{"formula": "trigonal Mg₃ZnO₄", "sg": "P3m1", "xc": "GGA-PBEsol", "mean atomic volume [A^3/atom]": 11.9}
{"formula": "Ag2TaNb5O16", "sg": "P1", "xc": "r²SCAN+D3(BJ)", "hole effective mass mh* harmonically averaged over directions [m_0]": 2.167}
{"formula": "monoclinic Fr₂K₄I₄BrCl", "sg": "Cm", "xc": "r²SCAN", "calculated energy band gap [eV]": 4.15}
{"formula": "rhombohedral SrRuHgH₆", "sg": "R3m", "xc": "r²SCAN+D3(BJ)+SOC", "formation energy from the elements [eV per atom]": -0.26}
{"formula": "corundum-type divanadium trioxide", "sg": "R3̄c", "xc": "TASK", "DOS within ~0.4 eV of EF [states/eV per atom]": 0.612, "spin polarization P close to the Fermi level [%]": 100, "largest local magnetic moment (spin contribution) [μ_B]": 2.047, "lab value": "ordered moment 1.2 μB (for V)"}
{"formula": "hexagonal ZrTiAs₂", "sg": "P6̄m2", "xc": "LDA", "remark": "doubtful: it includes the strain energy of another functional's geometry", "formation energy from the elements [eV per atom]": -1.11}
{"formula": "rhombohedral Ta₂RuAl₃", "sg": "R3̄m", "xc": "LDA", "mean atomic volume [A^3/atom]": 14.8}
{"formula": "Y4Sc", "sg": "I4/m", "xc": "HSE", "calculated energy band gap [eV]": 0.00}
{"formula": "tetragonal ZrTiPd", "sg": "P4/nmm", "xc": "HSE", "bulk modulus B [GPa]": 140}
{"formula": "triclinic RbSnScF₆", "sg": "P1", "xc": "GGA-PBEsol", "remark": "without LO-TO splitting", "highest Γ-point phonon frequency [cm-1]": 562}
{"formula": "orthorhombic gallium sesquioxide (Ga₂O₃)", "sg": "Pbcn", "case": "uniaxial [001] strain of +1%", "xc": "r²SCAN+rVV10", "strain energy [meV atom⁻¹]": 0.884, "σ (uniaxial, tension positive) [GPa]": 3.018}
{"formula": "tetragonal Cu₂InGaSe₄", "sg": "I4̄2m", "xc": "r²SCAN", "mean atomic volume [A^3/atom]": 23.1}